First-principles data

According to HSE06 ΔSCF on r2SCAN+rVV10 geometries, a surface Hf atom (bonded to 4 O, and to N of the adsorbate; 0.8 Å below the adsorbate-free surface's top heavy atom) beside intact adsorbed HfCp(NMe2)3 on pristine monoclinic HfO2(001) (adsorption density 0.95 nm⁻²) (remark: its lab check passed, but had no case like this; the surface is metastable, as it has a lower form; partly dissociated, with a bond stretched by over 18%; a bond of the surface opens; less sure, as electrons probably drifted into a level that the hole pulls down; less sure for a transition metal in a compound) has a Hf 4f7/2 chemical shift referenced to the substrate's own Hf 4f7/2 line of -0.07 eV.